DFT results

r2SCAN+rVV10 run on H-terminated Si(100)-(2×1) with one H per dimer atom, reaction Si-H* + TaCl5 → Si-Cl* + TaHCl4 (ligand's swap with surface hydrogen), 1.18 nm² cell finished: TS bond length of the new Si-Cl bond = 2.41 angstrom, TS bond length of the new Ta-H bond = 1.88 angstrom, saddle-point distance R(Si···H) of the bond broken in the reaction = 1.79 angstrom, saddle-point distance R(Ta···Cl) of the bond broken in the reaction = 2.54 angstrom